First-principles data

## ZrPtSSe3 (space group Pm), 2D slab, 2 layers thick
r²SCAN+D3(BJ) results
cleaving energy: 0.43 J m-2

## CaPd3Au2(0001) (space group R-3m), 21.0 Å thick film
r2SCAN meta-GGA results
work function: 3.67 eV

## V5Mo7 (space group C2/m), (100) surface, 12.9 Å film
HSE06 hybrid DFT results
calculated band gap Eg: 0.00 eV

## KAs (space group P212121), neutral K vacancy (5-fold site), 32-atom cell, K-rich
HSE06 hybrid DFT results
remark: doubtful: it includes the strain energy of another functional's geometry
formation energy: 1.68 eV

## MnFe4Al3 (space group P4/mmm), zinc atom occupying an aluminum lattice site (8-fold site), site fraction 1/12
DFT (PBEsol) results
unit-cell parameter a: 2.806 Å
c: 11.40 Å
mean dopant–neighbour distance over the 8 closest atoms: 2.440 Å
relative change in volume per atom: 0.159 %

## ScZrRh2 (space group P4/mmm), hafnium atom occupying a scandium lattice site, site fraction 1/8
DFT (PBEsol) results
substitution energy E_sub: 0.35 eV

## Cs2AuH5 (space group I4mm)
DFT (PBEsol) results
bulk modulus K: 12 GPa

## titanium aluminide (space group Pmma), zirconium atom occupying a titanium lattice site (next to 6 Al and 6 Ti), site fraction 1/16
optB86b-vdW results
remark: doubtful: it includes the strain energy of another functional's geometry
substitution energy E_sub: 0.23 eV

## Nb5Pt4Cu (space group P4/mmm), neutral platinum-on-copper antisite defect, cell size N_atoms = 40
MS-B86bl results
average DOS within approximately ±0.4 eV of the Fermi level: 0.679 states/eV per atom

## Ir4Cd3Si (space group Fmmm)
r²SCAN-L results
average DOS within approximately ±0.4 eV of the Fermi level: 0.431 states/eV per atom

## germanium monosulfide (space group Amm2), neutral interstitial hydrogen atom, cell size N_atoms = 24
r2SCAN meta-GGA results
average DOS within approximately ±0.4 eV of the Fermi level: 0.143 states/eV per atom

## IrPdZnSn (space group I-4m2), neutral Zn-on-Ir antisite, 32-atom cell
DFT-LDA results
average DOS within approximately ±0.4 eV of the Fermi level: 0.429 states/eV per atom